First-principles data

According to r²SCAN+rVV10, a surface Ga atom (bonded to 3 O, and to As of the adsorbate; level with the adsorbate-free surface's top heavy atom; one of 2 alike) beside reacted AsH3 (split into AsH2 (on Ga) and H (on O)) on bare β-Ga2O3(010) (coverage 0.73 per nm²) (remark: the surface is metastable, as it has a lower form; other products may be lower) has a shortest bond length Ga-O of 1.77 Å, a longest bond length Ga-O of 1.90 Å and a bond length Ga-As (to the adsorbate) of 2.43 Å.